Calculated properties

Compound; Case; Theory; Remark; Change in adsorption energy relative to the clean surface (positive = weaker binding) [eV]
H2O adsorbed on Ru(0001) in the presence of 1.3 preadsorbed ethylbenzene molecules per nm²; 1.59 nm² cell, PhEt: ethylbenzene; optB88-vdW//rev-vdW-DF2; "the same calculation in rev-vdW-DF2 missed its lab check on clean surfaces; the clean surface's cell may differ in width"; 0.06
Si2H6 adsorbed on Ni/Si-terminated NiSi(111) precovered with 1.9 (Cp) per nm²; 1.54 nm² cell; optB88-vdW//rev-vdW-DF2; "the same calculation in rev-vdW-DF2 missed its lab check on clean surfaces; an adsorbed state may be short-lived; the clean surface's cell may differ in width; it binds differently on the clean surface"; -0.27
SiH3 adsorbed on Si-terminated NiSi2(111) precovered with 3.3 (EtCp) per nm²; in-plane cell area 1.54 nm²; optB88-vdW//rev-vdW-DF2; "the same calculation in rev-vdW-DF2 missed its lab check on clean surfaces; the layer has a lower arrangement that the search missed; the search may have missed a lower arrangement of the layer; the clean surface's cell may differ in width"; 0.44
IrH(PF3)4 adsorbed on Ir(111) precovered with 5.0 P per nm²; 1.61 nm² cell; rev-vdW-DF2; "this method missed its lab check on clean surfaces; an adsorbed state may be short-lived"; 0.09
SiHCl3 adsorbed on Si-terminated C54-TiSi2(111) precovered with 8.8 Si per nm²; 1.36 nm² cell; r2SCAN+rVV10//rev-vdW-DF2; "the same calculation in rev-vdW-DF2 missed its lab check on clean surfaces; a pose with a barely broken bond is lower; an adsorbed state may be short-lived"; 0.00
NH3 adsorbed on Mo(110) in the presence of 1.7 preadsorbed ethylbenzene molecules per nm²; 1.75 nm² cell, PhEt: ethylbenzene; RPBE//rev-vdW-DF2; "the same calculation in rev-vdW-DF2 missed its lab check on clean surfaces; the search may have missed a lower arrangement of the layer; the clean surface's cell may differ in width"; 0.38
Al(N(CH3)3) adsorbed on Rh(111) precovered with 9.9 AlCl per nm²; in-plane cell area 1.01 nm²; r2SCAN+rVV10//rev-vdW-DF2; "the same calculation in rev-vdW-DF2 missed its lab check on clean surfaces; an adsorbed state may be short-lived; the slab's lower magnetic state isn't used; it binds differently on the clean surface"; 2.92
Ni(CH2CHCH2)Cp adsorbed on Al/Ni-terminated NiAl(110) precovered with 12.8 Al per nm²; in-plane cell area 0.94 nm²; optB88-vdW//rev-vdW-DF2; "the same calculation in rev-vdW-DF2 missed its lab check on clean surfaces; it binds differently on the clean surface"; -0.18
Co(tmeda)Cl adsorbed on Co/Si-terminated CoSi(100) precovered with 16.6 Si per nm²; 1.56 nm² cell, tmeda: tetramethylethylenediamine; rev-vdW-DF2; "this method missed its lab check on clean surfaces; an adsorbed state may be short-lived; it binds differently on the clean surface"; -0.01
RuF3 adsorbed on Al-terminated RuAl(100) precovered with 4.7 I per nm²; 1.07 nm² cell; rev-vdW-DF2; "this method missed its lab check on clean surfaces; an adsorbed state may be short-lived"; 0.02
Al(C2H5)3 adsorbed on Al-terminated θ-CuAl2(001) precovered with 2.2 dmap per nm²; 1.83 nm² cell, dmap: 1-dimethylamino-2-propoxide; rev-vdW-DF2; "this method missed its lab check on clean surfaces; the surface itself rearranges; it may split as it lands; the clean surface's cell may differ in width; it binds differently on the clean surface"; 0.17
H2 adsorbed on Al/Sc-terminated Al3Sc(111) precovered with 13.8 Al per nm²; 1.16 nm² cell; optB88-vdW//rev-vdW-DF2; "the same calculation in rev-vdW-DF2 missed its lab check on clean surfaces; it binds differently on the clean surface"; 0.21
Mo(N(CH3)2)2 adsorbed on Si-terminated tetragonal MoSi2(112) precovered with 14.5 Si per nm²; 1.65 nm² cell; rev-vdW-DF2; "this method missed its lab check on clean surfaces; the surface itself rearranges; the search may have missed a lower arrangement of the layer; the clean surface's cell may differ in width"; 1.45
SiH3CH3 adsorbed on Si-terminated IrSi(011) (axes b < a < c) precovered with 3.2 (Cp) per nm²; 1.57 nm² cell; optB88-vdW//rev-vdW-DF2; "the same calculation in rev-vdW-DF2 missed its lab check on clean surfaces; it may split as it lands; the clean surface's cell may differ in width"; -0.01